First-principles data

bond scission of adsorbed AlH$_2$I that gives AlHI* and H* on molybdenum (110)
functional: r2SCAN+rVV10//rev-vdW-DF2
remark: the same calculation in rev-vdW-DF2 missed its lab check; a bond is so stretched that an adsorbate may be little more than its pieces
activation barrier from the adsorbed reactant: 0.06 eV

one F atom replacing one O atom in a-Ga$_2$O$_3$, at an O site with original Ga–O bond lengths of 1.86, 1.89 and 1.96 Å
functional: HSE06
remark: a learned potential made the glass; not checked against measurements; one site in one model
reaction energy of filling the O vacancy (negative if favourable) (from ½F2, charge 0 when empty and +1 when filled, Fermi level at the conduction band minimum): -3.86 eV
reaction energy of filling the O vacancy (negative if favourable) (from ½F2, charge +2 when empty and +1 when filled, Fermi level at the conduction band minimum): -5.07 eV

an isolated pair of neutral Al and Zr atoms, lowest electronic state found
functional: scalar-relativistic r2SCAN
highest occupied orbital energy (0.5 Å apart): -4.14 eV
highest occupied orbital energy (0.6 Å apart): -3.54 eV
highest occupied orbital energy (0.7 Å apart): -3.41 eV
highest occupied orbital energy (0.8 Å apart): -3.43 eV
highest occupied orbital energy (0.9 Å apart): -3.92 eV
highest occupied orbital energy (1 Å apart): -2.94 eV

clean NiAl(110) surface after uptake of 8.7 N atoms/nm², simulation cell with a 0.92 nm² cross-section parallel to the surface
functional: r2SCAN+rVV10
remark: a rebuilt layer, which a real surface needn't reach; from a provisional projection; r2SCAN+rVV10's magnetism here may be an artefact; this coverage is unstable against its neighbours, or a lower structure was missed
mean ICOHP of the intact back bonds to Ni before the modification (lifted surface Al bonded to 3 N of the added atoms): -1.62 eV
mean ICOHP of the intact back bonds to Ni after the modification (lifted surface Al bonded to 3 N of the added atoms): -0.72 eV

oxygen vacancy in amorphous InGaZnO$_4$, average over sites
functional: DD-PBE0
remark: a learned potential made the glass; may be too deep; leaves out levels buried in the valence band, so may be too shallow; some of its traps are shallow in r2SCAN, and may ionise in a larger cell
filled Kohn-Sham defect level relative to the conduction band minimum (charge 0): -2.11 eV

GaN with the flat-layer hexagonal structure, held unbuckled, ε$_{xx}$ = ε$_{yy}$ = +1% referred to the wurtzite phase's (0001) plane
functional: r2SCAN+rVV10
volume per cation site: 22.06 Å³
c/a ratio: 1.542
mean in-plane stress (positive if tensile): -13.8 GPa

an extra Zn atom in amorphous SiO2 with one OH group to six Si, Fermi level at mid-gap
functional: PBEsol on r2SCAN geometries
remark: not checked against measurements; the glass is a bond-switching model; no lower charge was tried
most stable charge state: 0.00 e

Y(MeCp)3 adsorbed on α-cristobalite SiO2(101) with 4.9 single silanols per nm², intact molecule, surface coverage 0.61 nm^-2
functional: r2SCAN+rVV10
deformation energy of the surface: 0.31 eV
deformation energy of the adsorbate: 0.19 eV
interaction energy of the deformed adsorbate and surface: -1.99 eV
nonlocal dispersion term of the adsorption energy: -0.62 eV

InGaZnO4 (R3m) with Nb on 11.1% of the Zn sites (1.4×10²¹ cm⁻³), crystal with Ga and Zn in separate layers, periodic array of neutral dopants, at the undoped r2SCAN lattice, no spin-orbit coupling
functional: TASK on r2SCAN geometries
remark: not checked against measurements
band velocity relative to the undoped band's (corrected for the array's band folding, at the Fermi surface): 0.98
spectral weight kept by the unfolded band (at the Fermi surface): 94 %
share of the band on Nb (at the Fermi surface): 3.4 %
share of the band on the replaced atom before doping (at the Fermi surface): 0.8 %

amorphous phase of In-Ga-Zn-O with 2:1:1 cation stoichiometry, O atom (bonded to 1 In and 3 Zn at 2.04 to 2.11 Å), defect-free, melt-quenched sample 2
functional: r2SCAN
remark: such values missed their lab check; a learned potential made the glass
quadrupole coupling C_Q of ¹⁷O: 3.62 MHz
field-gradient asymmetry η: 0.55

interstitial O$_2$ molecule in amorphous In-Ga-Zn oxide (In:Ga:Zn = 4:1:1), charge -2, as a peroxide ion, with O bonded to Zn at 2.07 Å, In at 2.30 Å, In at 2.40 Å, and O bonded to In at 2.15 Å, In at 2.16 Å
functional: r2SCAN
remark: a learned potential made the glass
O-O bond length: 1.472 Å
highest harmonic wavenumber of the defect's atoms, with the host held: 856 cm-1
mean Bader charge of that O: -0.70 e

fluorinated α-Al2O3(0001), with 15.3 F per nm², ligand transfer F* + SiCl4 → Cl* + SiFCl3, which hands Cl to a top Al atom (originally bonded to 3 O and 3 F; already with 1 Cl in place of as many F), 1.37 nm² cell
functional: r2SCAN+rVV10
Cl-Al distance at the transition state (a bond that the reaction forms): 2.24 Å
Si-F distance at the transition state (a bond that the reaction forms): 1.83 Å
Si-Cl distance at the transition state (a bond that the reaction breaks): 2.39 Å
F-Al distance at the transition state (a bond that the reaction breaks): 1.81 Å
lower bound on the transition state's imaginary frequency: 68 cm-1